crystal; symmetry; case; method; remark; result
SrSnO2; P4/nmm; -; r2SCAN; -; "ρ 4.33 g cm⁻³; decomposition energy (negative if stable) 297 meV atom⁻¹; E_coh 4.70 eV/atom"
Mg5VO6; #123; -; HSE06; -; calculated E_g^dir 3.83 eV
neodymium chromite(100) surface; #62; -; r2SCAN+U; -; γ_surf 1.69 J/m2
NbMnSi; P-62m; -; r2SCAN; -; total density of states (TDOS) at E_F 0.557 per eV per atom
MgVO2; R-3m; temperature: 1600; PET-OMat, by classical dynamics; -; mean linear thermal expansion coefficient from 300 to 1600 K by molecular dynamics with a universal interatomic potential 16.2 ppm/°C
MnMoN2; #160; -; r2SCAN; -; "ρ 7.42 g cm⁻³; decomposition energy (negative if stable) -53 meV atom⁻¹; E_coh 5.25 eV/atom"
molybdenum(V) oxide; #15; -; PBE0; -; calculated electronic band gap 1.89 eV
Hf3VRu8Ge4; #221; -; PBEsol; -; volume per atom 14.4 Å³ per atom
ScCr2Co; #51; -; r2SCAN; -; formation energy -0.11 eV/atom
Ba2MgSe4(201) surface; #21; -; r2SCAN+rVV10; -; γ_surf 0.41 J/m2
ScTiVN3; #44; double counting: fixed, bands: r2scan, kelvin: 600; r2SCAN+DMFT at 600 K with a fixed double counting, paramagnetic; -; "energy gap from paramagnetic DMFT 0.0 eV; largest persistent on-site moment along one axis in the paramagnetic DMFT solution 1.22 Bohr magnetons; highest DMFT-calculated instantaneous local moment along the quantization axis 2.05 Bohr magnetons"
PbMnZrO5; #55; -; r2SCAN+U+rVV10; -; "largest site-resolved magnetic moment 2.61 Bohr magnetons; magnetization 0.00 T; min(E_non-FM) − E_FM -6 meV per magnetic atom"
ordered BeTe0.5Se0.5; #33; -; r2SCAN+rVV10; -; net magnetic moment μ 0.00 μB/atom
Bi2GeSe4; #166; -; r2SCAN+rVV10; -; volume per atom 27.0 Å³ per atom
Sc2MoO6; #15; -; r2SCAN; -; volume per atom 11.6 Å³ per atom
MgCu23Al8; #225; -; r2SCAN; -; volume per atom 12.3 Å³ per atom
Mn2IrO6; P21/c; -; r2SCAN+U; -; formation energy -1.56 eV/atom
Hf2ZrN4; #12; -; r2SCAN; -; formation energy -1.84 eV/atom
Cu2TaAl; #8; -; r2SCAN; -; formation energy -0.16 eV/atom
Mn3Pt2Se8; #12; -; r2SCAN; -; B_0 43 GPa
Li4CoFeS4; #6; -; r2SCAN; -; "modulus of rigidity (G) 16 GPa; Young's modulus 41 GPa"
Sb2S; #164; -; r2SCAN+D4; -; net magnetic moment μ 0.00 μB/atom
MnHfF6; #225; -; r2SCAN; -; "largest site-resolved magnetic moment 4.26 Bohr magnetons; magnetization 0.00 T; min(E_non-FM) − E_FM -1 meV per magnetic atom"
YFe5P3; #62; -; r2SCAN; -; "largest site-resolved magnetic moment 2.91 Bohr magnetons; magnetization 0.00 T; abs(P(E_F)) 0.00 %; min(E_non-FM) − E_FM -53 meV per magnetic atom"
Ba2BiInO6; #225; -; HSE06; -; calculated electronic band gap 0.89 eV
Cs2NbCrAs4; #68; -; r2SCAN; -; B_0 24 GPa
Ni2MoSe5; P-6m2; -; r2SCAN+rVV10; the magnetic order is undecided; net magnetic moment μ 0.12 μB/atom
PbNiO3; R-3; -; r2SCAN+U; -; net magnetic moment μ 0.00 μB/atom
CuTiO2(TeO3); #14; -; r2SCAN+rVV10; -; volume per atom 12.6 Å³ per atom
Ba2SrSeO6; #225; -; AFQMC on cohesion (with the RPA's size correction); -; "E_coh (AFQMC) 4.84 eV/atom; ratio of the correlation contribution to the total cohesive energy 47 %"
Na2Hg2O2(O2); #2; -; derived from DFT (r2SCAN); -; E_g (r2SCAN starting point of G0W0) 0.56 eV
ordered Be2GaGe1.5Si0.5N5; #4; -; r2SCANh; -; calculated electronic band gap 4.90 eV